Calculated properties

Rb2ZnGeSe4 [I-42m, No. 121], substitutional aluminum impurity at the zinc site (Al_Zn), 1 in 4; r²SCAN; lattice constant a 8.298 Å; c-axis lattice parameter 6.628 Å; average nearest-neighbor distance at the 4-coordinate dopant site 2.427 Å; ΔV/V (per-atom volumes) 0.193 %
MgV2O4 [I4_1/amd, No. 141], substitutional lithium impurity at the vanadium site (Li_V), 1 in 8; r²SCAN; density of electronic states g(E) within roughly 0.4 eV on either side of the Fermi level 0.316 states/eV per atom; M_tot per cell 0.079 μB; largest atomic spin magnetic moment 1.600 μB
Fr2NbSeBr5 [I4mm, No. 107], neutral antisite bromine on the niobium sublattice (Br_Nb), 36-atom cell, from the pure elements; HSE06 (remark: doubtful: it includes the strain energy of another functional's geometry); ΔE_f 8.2 eV
PdNi5 (11-20) [P-3m1, No. 164], 7.6 Å film; r²SCAN; magnetic moment per atom 0.7 Bohr magnetons per atom
Hf2ZrN2 (11-20) [R3m, No. 160], 9.6 Å film; HSE12s; calculated energy band gap 0.0 eV
SrAu4As2 [P42/mnm], neutral As vacancy, 28-atom cell; r²SCAN; mean outward NN displacement Δr around the defect -0.145 Å; maximum displacement of a host atom from its unrelaxed position 0.390 Å
LiBaGaP2 [C2/m], (100) surface, 10.8 Å film; vdW-DF-C09; conduction band minimum below the vacuum level 2.5 eV
NaCaNi4In4 [P-1, No. 2]; PET-OMat-S (machine-learned potential); volume per atom 20 Å^3/atom